| compound | system | method | remark | ¹⁷O quadrupolar coupling constant C_Q [MHz] | electric field gradient asymmetry parameter |
|---|---|---|---|---|---|
| low-density non-crystalline InGaZnO₄ (mass density 4.75 g/cm³) | O atom (bonded to 1 In, 1 Ga and 2 Zn at 1.86 to 2.34 Å), quenched sample no. 8, free of defects | DFT (r2SCAN) | such values missed their lab check; a learned potential made the glass | 2.81 | 0.78 |